cubic Tm2Ni2O7 (thulium nickel oxide) (No. 227) | r²SCAN+U | density: 8.25 g/cm3 | signed distance to the hull of all other phases (positive above): 44 meV atom⁻¹
orthorhombic Al6Mo8ReN18 (aluminum molybdenum rhenium nitride) (No. 38) | r2SCAN | density: 7.12 g/cm3 | signed distance to the hull of all other phases (positive above): 23 meV atom⁻¹ | cohesive energy per atom: 5.77 eV/atom | density of states at the Fermi level: 0.02 per eV per atom